DFT results

non-polar Pbcn phase of Hf0.25Zr0.75O2 with 3.12% of the cations replaced by Ti, cell and ions relaxed to zero stress, single Zr24Hf7TiO64 SQS cell by DFT-PBEsol (remark: not checked against measurements) -> ΔE vs. Pca2_1 86.7 meV per formula unit
antipolar Pbca ZrO2 co-doped with 6.25% Al on the cation sublattice and 3.12% H on the anion sublattice, cell and ions relaxed to zero stress, single Zr30Al2O62H2 SQS cell by DFT (LDA) (remark: not checked against measurements) -> ΔE vs. Pca2_1 2.0 meV per formula unit
(Ba,Ta)-codoped ZrO2 in the non-polar Pbcn phase, with Ba on 6.25% and Ta on 12.5% of cation sites, cell and ions relaxed to zero stress, single Zr26Ta4Ba2O64 SQS cell by DFT-r2SCAN (remark: not checked against measurements) -> ΔE vs. Pca2_1 -14.6 meV per formula unit
non-polar orthorhombic (Pbcn) Hf0.5Zr0.5O2 with Se on 3.12% of the anion sites, stress-free, one quasi-random Hf16Zr16O62Se2 cell by DFT-PBEsol (remark: not checked against measurements) -> ΔE vs. Pca2_1 39.6 meV per formula unit
t-phase Hf0.25Zr0.75O2 (P42/nmc) with 12.5% Sc (cation-site basis) and 3.12% compensating O vacancies (O-site basis), cell and ions relaxed to zero stress, single Zr21Hf7Sc4O62 SQS cell by DFT-PBEsol (remark: the same calculation in r2SCAN+rVV10 missed its lab check) -> ΔE vs. Pca2_1 -2.6 meV per formula unit
tetragonal (P42/nmc) ZrO2 with La on 3.12% of the cation sites and H on 1.56% of the anion sites, stress-free, one quasi-random Zr31LaO63H cell by HSE06 on r2SCAN+rVV10 geometries (remark: the same calculation in r2SCAN+rVV10 missed its lab check) -> ΔE vs. Pca2_1 35.6 meV per formula unit
antipolar o-HfO2 (Pbca) with 6.25% of cation sites occupied by Al and 3.12% by Mo, cell and ions relaxed to zero stress, single Hf29Al2MoO64 SQS cell by HSE06 on r2SCAN+rVV10 geometries (remark: not checked against measurements) -> ΔE vs. Pca2_1 7.5 meV per formula unit
monoclinic (P21/c) Hf0.5Zr0.5O2 with La on 3.12% of the cation sites and F on 1.56% of the anion sites, stress-free, one quasi-random Zr16Hf15LaO63F cell by HSE06 on r2SCAN+rVV10 geometries (remark: not checked against measurements) -> ΔE vs. Pca2_1 -57.3 meV per formula unit
tetragonal ZrO2:Mg,Nb (P42/nmc, 3.12% Mg and 6.25% Nb relative to all cations), cell and ions relaxed to zero stress, single Zr29Nb2MgO64 SQS cell by DFT-r2SCAN (remark: the same calculation in r2SCAN+rVV10 missed its lab check) -> ΔE vs. Pca2_1 21.4 meV per formula unit
(Ca,Nb)-codoped HfO2 in the non-polar Pbcn phase, with Ca on 6.25% and Nb on 12.5% of cation sites, cell and ions relaxed to zero stress, single Hf26Nb4Ca2O64 SQS cell by DFT-r2SCAN (remark: not checked against measurements) -> ΔE vs. Pca2_1 10.2 meV per formula unit
antipolar Pbca Hf0.5Zr0.5O2 co-doped with 3.12% Sc on the cation sublattice and 1.56% H on the anion sublattice, cell and ions relaxed to zero stress, single Zr16Hf15ScO63H SQS cell by DFT (LDA) (remark: not checked against measurements) -> ΔE vs. Pca2_1 -12.2 meV per formula unit
antipolar o-Hf0.5Zr0.5O2 (Pbca) with 6.25% of cation sites occupied by Sr and 12.5% by Ta, cell and ions relaxed to zero stress, single Hf13Zr13Ta4Sr2O64 SQS cell by DFT (LDA) (remark: not checked against measurements) -> ΔE vs. Pca2_1 -15.3 meV per formula unit
Hf0.25Zr0.75O2:Sr (3.12 cat%) in the monoclinic P21/c phase with compensating V_O on 1.56% of sites, cell and ions relaxed to zero stress, single Zr24Hf7SrO63 SQS cell by r2SCAN+rVV10 (remark: not checked against measurements) -> ΔE vs. Pca2_1 -23.8 meV per formula unit
tetragonal ZrO2:Ba,Mo (P42/nmc, 3.12% Ba and 3.12% Mo relative to all cations), cell and ions relaxed to zero stress, single Zr30BaMoO64 SQS cell by DFT (LDA) (remark: the same calculation in r2SCAN+rVV10 missed its lab check) -> ΔE vs. Pca2_1 -7.0 meV per formula unit
P42/nmc HfO2 containing 6.25 cation% Y, 6.25 cation% Gd and compensating vacancies on 3.12% of O sites, cell and ions relaxed to zero stress, single Hf28Y2Gd2O62 SQS cell by HSE06 on r2SCAN+rVV10 geometries (remark: the same calculation in r2SCAN+rVV10 missed its lab check; the tetragonal cell is distorted, and is tetragonal only on average) -> ΔE vs. Pca2_1 -13.5 meV per formula unit
monoclinic P21/c HfO2 co-doped with Si (6.25%) and Sn (6.25%) on the cation sublattice, cell and ions relaxed to zero stress, single Hf28Si2Sn2O64 SQS cell by DFT-r2SCAN (remark: not checked against measurements; the polar phase is strongly distorted) -> ΔE vs. Pca2_1 -38.4 meV per formula unit
antipolar o-HfO2 (Pbca) with 3.12% of cation sites occupied by Si and 3.12% by Ti, cell and ions relaxed to zero stress, single Hf30SiTiO64 SQS cell by DFT-r2SCAN (remark: not checked against measurements) -> ΔE vs. Pca2_1 1.1 meV per formula unit
tetragonal Hf0.5Zr0.5O2:Sc,P (P42/nmc, 6.25% Sc and 6.25% P relative to all cations), cell and ions relaxed to zero stress, single Hf14Zr14Sc2P2O64 SQS cell by HSE06 on r2SCAN+rVV10 geometries (remark: the same calculation in r2SCAN+rVV10 missed its lab check; the tetragonal cell is distorted, and is tetragonal only on average) -> ΔE vs. Pca2_1 -92.6 meV per formula unit
antipolar o-HfO2 (Pbca) with 3.12% of cation sites occupied by Sr and 3.12% by W, cell and ions relaxed to zero stress, single Hf30SrWO64 SQS cell by DFT-r2SCAN (remark: not checked against measurements) -> ΔE vs. Pca2_1 -16.5 meV per formula unit
t-phase Hf0.5Zr0.5O2 (P42/nmc) with 6.25% Tm (cation-site basis) and 1.56% compensating O vacancies (O-site basis), cell and ions relaxed to zero stress, single Hf15Zr15Tm2O63 SQS cell by r2SCAN+rVV10 (remark: this method missed its lab check) -> ΔE vs. Pca2_1 20.5 meV per formula unit
antipolar orthorhombic (Pbca) HfO2 with Sr on 3.12% of the cation sites and Nb on 6.25% of the cation sites, stress-free, one quasi-random Hf29Nb2SrO64 cell by DFT (LDA) (remark: not checked against measurements) -> ΔE vs. Pca2_1 -19.1 meV per formula unit
monoclinic (P21/c) Hf0.5Zr0.5O2 with Mg on 3.12% of the cation sites and W on 3.12% of the cation sites, stress-free, one quasi-random Hf15Zr15MgWO64 cell by DFT-r2SCAN (remark: not checked against measurements) -> ΔE vs. Pca2_1 -52.5 meV per formula unit
monoclinic P21/c HfO2 co-doped with Y (12.5%) and W (6.25%) on the cation sublattice, cell and ions relaxed to zero stress, single Hf26Y4W2O64 SQS cell by r2SCAN+rVV10 (remark: not checked against measurements) -> ΔE vs. Pca2_1 -35.4 meV per formula unit
monoclinic P21/c phase of HfO2 with 3.12 cat.% Sr, a compensating O-vacancy site fraction of 1.56% and an uncompensated one of 3.12%, cell and ions relaxed to zero stress, single Hf31SrO61 SQS cell by DFT-r2SCAN (remark: not checked against measurements) -> ΔE vs. Pca2_1 -39.3 meV per formula unit
Sr-doped t-HfO2 (P42/nmc, 6.25% cation substitution, 3.12% of O sites vacant for charge compensation, dopants filling successive cation planes normal to the polar-phase c axis), unstrained Hf30Sr2O62 supercell by HSE06 on r2SCAN+rVV10 geometries (remark: the same calculation in r2SCAN+rVV10 missed its lab check; the tetragonal cell is distorted, and is tetragonal only on average) -> ΔE vs. Pca2_1 7.2 meV per formula unit
HfO2:Gd,F (P21/c monoclinic) with 6.25% cation-site Gd and 3.12% anion-site F, cell and ions relaxed to zero stress, single Hf30Gd2O62F2 SQS cell by DFT-PBEsol (remark: not checked against measurements) -> ΔE vs. Pca2_1 -50.2 meV per formula unit
monoclinic (P21/c) Hf0.5Zr0.5O2 with La on 6.25% of the cation sites, compensating vacancies on 1.56% of the O sites and uncompensated vacancies on 1.56% of the O sites, stress-free, one quasi-random Hf15Zr15La2O62 cell by DFT-r2SCAN (remark: not checked against measurements) -> ΔE vs. Pca2_1 -26.3 meV per formula unit
monoclinic P21/c ZrO2 co-doped with Sc (6.25%) and Mo (3.12%) on the cation sublattice, cell and ions relaxed to zero stress, single Zr29Sc2MoO64 SQS cell by DFT (LDA) (remark: not checked against measurements) -> ΔE vs. Pca2_1 -38.8 meV per formula unit
(Sr,Mo)-codoped HfO2 in the non-polar Pbcn phase, with Sr on 3.12% and Mo on 3.12% of cation sites, cell and ions relaxed to zero stress, single Hf30SrMoO64 SQS cell by DFT-r2SCAN (remark: not checked against measurements) -> ΔE vs. Pca2_1 7.1 meV per formula unit
Hf0.25Zr0.75O2:Y (6.25 cat%) in the monoclinic P21/c phase with compensating V_O on 1.56% of sites, cell and ions relaxed to zero stress, single Zr23Hf7Y2O63 SQS cell by DFT (LDA) (remark: not checked against measurements) -> ΔE vs. Pca2_1 -31.5 meV per formula unit
(La,P)-codoped HfO2 in the non-polar Pbcn phase, with La on 3.12% and P on 3.12% of cation sites, cell and ions relaxed to zero stress, single Hf30LaPO64 SQS cell by r2SCAN+rVV10 (remark: not checked against measurements) -> ΔE vs. Pca2_1 61.4 meV per formula unit
tetragonal (P42/nmc) ZrO2 with S on 1.56% of the anion sites, stress-free, Zr32O63S cell by r2SCAN+rVV10 (remark: this method missed its lab check) -> ΔE vs. Pca2_1 41.5 meV per formula unit